- BaSr2MoN4 (Pmn2_1): r²SCAN electron effective mass mn* (density of states) 1.8 mₑ, conduction band effective density of states Nc at room temperature 5.9e+19 per cm³, energy separation to the next conduction band 0.13 eV, effective hole mass 2.5 mₑ, hole density-of-states effective mass 3.4 mₑ, effective density of states in the valence band at room temperature 1.6e+20 per cm³
- Sr4Rh2TiO9 (P321): r²SCAN electron effective mass mn* (density of states) 8.3 mₑ, conduction band effective density of states Nc at room temperature 6e+20 per cm³, energy separation to the next conduction band 0.00 eV, effective hole mass 4.0 mₑ, hole density-of-states effective mass 6.4 mₑ, effective density of states in the valence band at room temperature 4.1e+20 per cm³
- Rb2Ce2PaSe6 (C2/m): r²SCAN+rVV10 electron effective mass mn* (density of states) 17 mₑ, conduction band effective density of states Nc at room temperature 1.7e+21 per cm³, spacing of the two lowest conduction bands in the spin channel of the CBM 0.00 eV, separation between Ec↑ and Ec↓ 0.14 eV, hole density-of-states effective mass 14 mₑ, effective density of states in the valence band at room temperature 1.3e+21 per cm³
- CdTiSiO5 (C2/c): r²SCAN electron effective mass mn* (density of states) 0.92 mₑ, conduction band effective density of states Nc at room temperature 2.2e+19 per cm³, energy separation to the next conduction band 0.34 eV, effective hole mass 2.5 mₑ, hole density-of-states effective mass 6.5 mₑ, effective density of states in the valence band at room temperature 4.1e+20 per cm³
- SrGdCrO4 (I4mm): r²SCAN+U electron effective mass mn* (density of states) 1.5 mₑ, conduction band effective density of states Nc at room temperature 4.5e+19 per cm³, spacing of the two lowest conduction bands in the spin channel of the CBM 0.19 eV, effective hole mass 3.4 mₑ, hole density-of-states effective mass 6.2 mₑ, effective density of states in the valence band at room temperature 3.9e+20 per cm³
- C2H2F5N3S (P2_1/c): r²SCAN+rVV10 electron effective mass mn* (density of states) 1.8 mₑ, conduction band effective density of states Nc at room temperature 6.1e+19 per cm³, energy separation to the next conduction band 0.19 eV, effective hole mass 14 mₑ, hole density-of-states effective mass 9.8 mₑ, effective density of states in the valence band at room temperature 7.8e+20 per cm³
- TlUTe2Cl (P2_1/m): r²SCAN+rVV10 electron effective mass mn* (density of states) 4.3 mₑ, conduction band effective density of states Nc at room temperature 2.3e+20 per cm³, spacing of the two lowest conduction bands in the spin channel of the CBM 0.16 eV, effective hole mass 1.3 mₑ, hole density-of-states effective mass 3.8 mₑ, effective density of states in the valence band at room temperature 1.8e+20 per cm³
- NaTl2F7 (R-3m): r²SCAN electron effective mass mn* (density of states) 0.49 mₑ, conduction band effective density of states Nc at room temperature 8.6e+18 per cm³, energy separation to the next conduction band 1.67 eV, effective hole mass 6.7 mₑ, hole density-of-states effective mass 22 mₑ, effective density of states in the valence band at room temperature 2.6e+21 per cm³
- HoTm2YN4 (P2/m): r²SCAN electron effective mass mn* (density of states) 0.58 mₑ, conduction band effective density of states Nc at room temperature 1.1e+19 per cm³, energy separation to the next conduction band 0.00 eV, effective hole mass 0.48 mₑ, hole density-of-states effective mass 1.2 mₑ, effective density of states in the valence band at room temperature 3.1e+19 per cm³
- NaBaNpBr6 (P-31c): r²SCAN+rVV10 electron effective mass mn* (density of states) 17 mₑ, conduction band effective density of states Nc at room temperature 1.8e+21 per cm³, spacing of the two lowest conduction bands in the spin channel of the CBM 0.00 eV, separation between Ec↑ and Ec↓ 0.79 eV, hole density-of-states effective mass 9.7 mₑ, effective density of states in the valence band at room temperature 7.6e+20 per cm³
- Sn4Se3S (Pmn2_1): r²SCAN+rVV10 electron effective mass mn* (density of states) 0.74 mₑ, conduction band effective density of states Nc at room temperature 1.6e+19 per cm³, energy separation to the next conduction band 0.00 eV, effective hole mass 0.27 mₑ, hole density-of-states effective mass 1.4 mₑ, effective density of states in the valence band at room temperature 4e+19 per cm³
- BaPdF5 (P-1): r²SCAN electron effective mass mn* (density of states) 8.7 mₑ, conduction band effective density of states Nc at room temperature 6.4e+20 per cm³, energy separation to the next conduction band 0.02 eV, effective hole mass 3.6 mₑ, hole density-of-states effective mass 7.8 mₑ, effective density of states in the valence band at room temperature 5.4e+20 per cm³
- CsRb2SiF7 (P4/mbm): r²SCAN electron effective mass mn* (density of states) 0.48 mₑ, conduction band effective density of states Nc at room temperature 8.4e+18 per cm³, energy separation to the next conduction band 1.37 eV, effective hole mass 2.1 mₑ, hole density-of-states effective mass 11 mₑ, effective density of states in the valence band at room temperature 8.7e+20 per cm³
- BaSnV2O8 (P-3): r²SCAN electron effective mass mn* (density of states) 5.3 mₑ, conduction band effective density of states Nc at room temperature 3.1e+20 per cm³, energy separation to the next conduction band 0.34 eV, effective hole mass 3.3 mₑ, hole density-of-states effective mass 12 mₑ, effective density of states in the valence band at room temperature 1.1e+21 per cm³
- Cs2TlAsF6 (Fm-3m): r²SCAN electron effective mass mn* (density of states) 1.3 mₑ, conduction band effective density of states Nc at room temperature 3.7e+19 per cm³, energy separation to the next conduction band 0.00 eV, effective hole mass 0.39 mₑ, hole density-of-states effective mass 0.38 mₑ, effective density of states in the valence band at room temperature 5.9e+18 per cm³
- Sb2F7 (P21/m): r²SCAN+rVV10 electron effective mass mn* (density of states) 2.9 mₑ, conduction band effective density of states Nc at room temperature 1.2e+20 per cm³, energy separation to the next conduction band 0.04 eV, effective hole mass 2.6 mₑ, hole density-of-states effective mass 2.9 mₑ, effective density of states in the valence band at room temperature 1.2e+20 per cm³